| compound | symmetry | functional | result |
|---|---|---|---|
| orthorhombic K₂CmF₆ | Immm | r²SCAN | effective mass of electrons 7.70 m0 |
| orthorhombic Al₅Pt₃Sr | Cmcm | r²SCAN | G 45.6 GPa; tensile modulus 121 GPa; Poisson's ratio σ 0.32; density ρ 7.96 g/cm³; hydrostatic bulk modulus 112 GPa; universal anisotropy 0.53 |
| Ni3Se8 | R-3 | r²SCAN | elastic stiffness constant C11 113 GPa; elastic stiffness constant C12 36.5 GPa; elastic stiffness constant C13 36.9 GPa; elastic stiffness constant C33 116 GPa; elastic stiffness constant C44 44.1 GPa; elastic stiffness constant C14 2.6 GPa |
| orthorhombic Al₂AgCu₂Ca | Cmmm | r²SCAN | average net Bader charge per Ca atom 1.38 e; average net Bader charge per Cu atom -1.27 e; average net Bader charge per Ag atom -0.93 e; average net Bader charge per Al atom 1.04 e |
| rhombohedral MgPbO₃ | R3c | r²SCAN | me* (∥ ab) 0.31 m0; electron m* (∥ c) 0.33 m0 |
| tetragonal Bi₄AgY₂ | P-4m2 | r2SCAN+rVV10 | G 25.7 GPa; tensile modulus 67.9 GPa; Poisson's ratio σ 0.32; density ρ 9.37 g/cm³; hydrostatic bulk modulus 62.5 GPa; universal anisotropy 0.42 |
| Na2Fe3(PO4)3 | C2/c | r2SCAN+U | E_form -2.30 eV/atom |
| tetragonal RhInMgO₄ | P4₁22 | r2SCAN shifted to the HSE06 gap | refractive index at 589 nm (E ⊥ c) 2.12; refractive index at 589 nm for light polarized along c 2.14 |
| hexagonal AlZnTi | P-6m2 | r²SCAN | calculated bandgap 0.00 eV |
| triclinic C₉H₁₁N₃O₂S | P-1 | r2SCAN with spin–orbit coupling | r2SCAN gap with SOC 2.08 eV |
| monoclinic PoCl₃F | C2/m | r2SCAN+rVV10 | b-axis electron effective mass 0.55 m0; electron m* at 17° relative to the a axis 1.9 m0; effective mass of electrons at an angle of 17° to the normal of the ab plane 6.0 m0 |
| orthorhombic ULi₂Cl₅ | Pmmn | r2SCAN+U | average volume per atom 24.3 Å³ per atom |
| trigonal HfRaTeO₆ | P-31c | r²SCAN | 5d orbital population per Hf atom (occupied states) 1.7; mean energy of the filled hafnium 5d states measured from the valence band edge -2.74 eV; 5s orbital population per Te atom (occupied states) 0.7; mean energy of the filled tellurium 5s states measured from the valence band edge -8.71 eV; 5p orbital population per Te atom (occupied states) 1.2; mean energy of the filled tellurium 5p states measured from the valence band edge -4.80 eV |
| orthorhombic PuCd₂O₅ | Cmcm | r2SCAN+U | E_form -1.89 eV/atom |
| tetragonal In₈FeSc₂ | P4/mmm | r²SCAN | normalized volume derivative of the magnetic moment, (V/M)(dM/dV) 0.85; hydrostatic bulk modulus 66.2 GPa |
| orthorhombic IrLaO₃ | Pnma | r²SCAN | G 54.7 GPa; tensile modulus 150 GPa; Poisson's ratio σ 0.38; density ρ 9.89 g/cm³; hydrostatic bulk modulus 200 GPa; universal anisotropy 2.1 |